crystal; symmetry; case; method; remark; result; measured
scandium aluminum nitride ScAl₂N₃; Immm; neutral missing Al atom, 30-atom cell, from the pure elements; DFT-LDA; doubtful: it includes the strain energy of another functional's geometry; formation enthalpy 7.88 eV; -
PbSi2Ge3; I-4m2; (100) surface, 8.2 Å film; PET-OMAD-S (machine-learned potential); -; surface energy σ 0.77 J m-2; -
WMo₂ intermetallic; Fmmm; (0 1 0) facet, 11.2 Å film; GGA-PBE; -; surface energy σ 2.93 J m-2; -
AlGa₂NP₂ (1 0 0) surface; Imm2; 3.6 Å film; GGA-PBEsol; -; calculated direct band gap 1.041 eV; -
calcium chloride CaCl₂; Fm-3m; -; GGA-PBEsol; -; ε(0) 9.8; CaCl2 (deformed rutile, Pnnm): static permittivity = 10.5
zinc-blende AlP; F-43m; (110) surface, 9.7 Å film; DFT-LDA; -; valence band maximum below the vacuum level 5.87 eV; -
barium strontium chloride BaSrCl₄; P4/mmm; (1 0 1) facet, 4.1 Å film; PET-OMat-S (machine-learned potential); -; surface energy σ 0.18 J m-2; -
gallium aluminum phosphide GaAlP₂; P3m1; (11-20) facet, 7.8 Å film; r²SCAN; -; conduction band minimum below the vacuum level 3.87 eV; -
NbAsP; C2/m; (100) surface, 15.8 Å film; GGA-PBEsol; -; work function 3.75 eV; -
lithium calcium nitride LiCaN; Pnma; (0 1 0) facet, 7.3 Å film; r²SCAN; -; surface energy σ 1.08 J m-2; -
3R graphite (C); -; under -0.75% of biaxial strain in the (0001) plane; rev-vdW-DF2; -; "a 2.447 Å; unit cell dimension c 9.960 Å"; unstrained C (rhombohedral graphite, R-3m): a = 2.46, c = 10.061 Å (hexagonal axes, X-ray diffraction)
L12 Zn₃Ti (1 1 1) surface; Pm-3m; 11.1 Å film; revPBE; -; work function 3.38 eV; -
NbSb₅O₆; I4/mmm; -; GGA-PBE; doubtful: it includes the strain energy of another functional's geometry; mixing energy relative to NbO and SbO in the Pm-3m structure 29.16 meV atom⁻¹; -
Zn3SO2; Cmc21; (110) surface, 10.2 Å film; r²SCAN; -; valence band maximum below the vacuum level 6.60 eV; -
Sc3AlN4; C2/m; neutral Sc vacancy (site 1 of 2), 32-atom cell; LAK; -; "calculated widest band gap in the vicinity of the Fermi level 1.444 eV; calculated energy gap between occupied and unoccupied states 0.000 eV"; -
lead selenide PbSe; -; slab model of the (001) surface, about 9 Å thick, with Sn for the outermost Pb; GGA-PBEsol; -; "average distance from each atom to its closest neighbor 2.911 Å; height difference Δz between the highest and lowest atoms 5.929 Å; distance from a substituted site to the nearest host atom in the film 2.858 Å"; -